Calculated properties

SrCuBiSe3 (strontium copper bismuth selenide) (P2_1/m) | HISS+SOC | computed minimum vertical band gap 1.154 eV
Zr4Sb2AsP (P-3m1), (11-20) surface, 3.8 Å film | r2SCAN | WF 4.63 eV
Ni3Sn2 intermetallic (R-3m), (10-11)-oriented surface, 4.4-Å-thick slab | HSE06 | computed band-gap energy 0.00 eV
BaIrGa6 intermetallic (P4/mmm) | BEEF-vdW | mean density of states in a window of roughly ±0.4 eV centred on E_F 0.398 states/eV per atom
La2ScPdO6 (lanthanum scandium palladium oxide) (C2/m), N_O defect (4-fold site), 1 out of 18 | r2SCAN | mean density of states in a window of roughly ±0.4 eV centred on E_F 0.251 states/eV per atom
Mn8P2Sb5As (Cm) | PBEsol | crystallographic density D_x 7.937 g/cm³ | mean nearest-neighbour (NN) spacing 2.378 Å | cell length a 11.48 Å | unit-cell parameter b 6.940 Å | lattice parameter c 8.459 Å | lattice angle β of the conventional cell 132.6 degrees
Ta4Nb2C5 (tantalum niobium carbide) (C2/m), (110)-oriented surface, 4.5-Å-thick slab | PBEsol | WF 3.66 eV
Ag4Cu intermetallic (P4/mmm), (110)-oriented surface, 6.1-Å-thick slab | PBEsol | computed band-gap energy 0.00 eV